Simulation summary

Task: estimate the HSE06 ΔSCF result for a Hf atom (bonded to 5 O at 1.90 to 2.19 Å; 2.1 Å from the defect's centre; 1.7 Å into the monoclinic HfO2 from the interface) at an O vacancy (charge 0; 3.5 Å into the monoclinic HfO2 from the interface) in a stack of HfO2 (monoclinic, (001) orientation) on SiO2 (amorphous) (remark: atoms' shifts narrowly missed their lab check; one small model of the interface; the frozen core made Hf's shifts 21% too large in test molecules).
Answer: Hf 4f XPS chemical shift from the mean line inside the monoclinic HfO2 layer of the defect-free stack -1.16 eV